First-principles data

r²SCAN gives an N dangling bond (backed by two Si) near the interface of Si3N4 on Si(001) (0.1 Å into the amorphous Si3N4 from interface 2) (remark: one site in one model; one charge is only metastable; the same calculation in HSE06 missed its lab check) a transition level above valence band of Si (+1/0) of -1.54 eV.
HISS predicts that a regular Si-Si bond with added F near the interface of nitrided SiO2 on Si(001) (1.2 Å into the Si from interface 1) (remark: one site in one model; a metastable level in HSE06; the defect moves or rebonds away from this site; the same calculation in HSE06 missed its lab check) has a transition level above valence band of Si (+1/0) of 1.07 eV and a transition level above valence band of Si (0/-1) of 1.24 eV.
HISS predicts that interstitial H near the interface of Si4O5N2 on Si(001) (0.5 Å into the Si from interface 2, bonded to 1 N at charge +1, bonded to 1 Si at charge -1) (remark: one site in one model; one charge is only metastable; its depth differs with its charge; the same calculation in HSE06 missed its lab check) has a transition level above valence band of Si (+1/0) of 1.73 eV.
TASK predicts that a Si dangling bond (backed by two Si and one O) with B in place of the Si near the interface of HfO2/SiO2 on Si(001) (0.6 Å into the Si from interface 1, the upper (001) face of Si against SiO2) (remark: one site in one model; one charge is only metastable; its depth differs with its charge; the same calculation in HSE06 missed its lab check) has a transition level above valence band of Si (+1/0) of -2.01 eV.